gallium monoarsenide, platinum interstitial (Ptᵢ), charge +1, spin 1/2, about C1 symmetry, nucleus: As with 4 Ga at 2.45 to 2.46 Å, 3.77 Å from the atom with the most spin by DFT-HSE06 (remark: the isotropic part lacks core polarization; in a test radical the isotropic part was over 25% off the all-electron value) => principal ⁷⁵As hyperfine value (smallest in size) 16.9 MHz, principal ⁷⁵As hyperfine value (middle in size) 17.5 MHz, principal ⁷⁵As hyperfine value (largest in size) 36.1 MHz